Computed values

Crystal, Case, Theory, Remark, (+/3+) transition level above the valence band [eV], (0/+) donor level above the valence band [eV]
extra Al atom in amorphous fluorosilicate glass (SiOF) with 7% F, mean over cells' lowest sites, HSE06 on r²SCAN geometries, not checked against measurements; the glass is a bond-switching model, 2.59, 4.99